With HSEsol, we obtain for orthorhombic TlPbMn2SeBr5 in Amm2 a largest site-resolved magnetic moment of 4.48 Bohr magnetons, a net magnetization of 0.00 T and an E(lowest non-FM order) − E(FM) of -14 meV per magnetic atom.
Calculations on rhombohedral Y2Mn3Fe in R-3m with r²SCAN yield an E_f of 0.0 eV/atom.
Calculations on the (10-17) surface plane of rhombohedral KYHf3CN4 in R3m with r²SCAN (remark: may be polar) yield a specific surface energy of 1.6 J m⁻².
Calculations on tetragonal AgBe2InTe4 in I-42m with HSE yield a calculated smallest direct gap of 2.06 eV, a density ρ of 5.61 g cm⁻³ and an energy above the lowest-energy combination of other phases of 60 meV/atom.
Calculations on the (111) surface plane of monoclinic NaTaNb2O5F6 in C2/c with r²SCAN yield a specific surface energy of 0.5 J m⁻².
With r2SCAN+rVV10, for the best-conducting or the mean polarisation, we obtain for Ba2Y3Te4F2 in P-3m1 a lowest plasmon resonance energy (max-conductivity or avg. polarization) of 1.81 eV.
With r²SCAN, we obtain for Li2NiSn in F-43m a density ρ of 5.53 g cm⁻³, an energy above the lowest-energy combination of other phases of 17 meV/atom, an energy of cohesion of 3.09 eV/atom and a DOS at the Fermi level of 0.42 per eV per atom.
With Boltzmann equation in r2SCAN+rVV10, we obtain for Sn3Si4As3P4 in P-6 (temperature: 300) an isotropic average of the lattice thermal conductivity tensor at room temperature (Boltzmann transport, r2SCAN meta-GGA) of 31.20 W/(m K), a r2SCAN+vdW average phonon linewidth-to-frequency ratio at room temperature of 0.5 % and a wave-like tunneling fraction of the lattice thermal conductivity at room temperature from the Boltzmann transport equation with r2SCAN of 2.28 %.